Calculated properties

## trinickel aluminide (Ni3Al) (space group No. 194), (10-10) face, slab thickness = 8.7 Å
GGA-PBEsol results
surface energy per unit area: 2.23 J m⁻²

## Ga4S3Te3 (space group Cm)
HSE06+D3(BJ) results
remark: doubtful: it includes the strain energy of another functional's geometry
formation energy from the elements: -0.46 eV/atom